tetragonal La<sub>2</sub>IrO<sub>5</sub> [I4/m, tetragonal] (at 7.5 GPa) was studied in GGA-PBEsol, where its near-Fermi-level density of states (DOS, window half-width ≈ 0.4 eV) equals 0.533 states/eV per atom.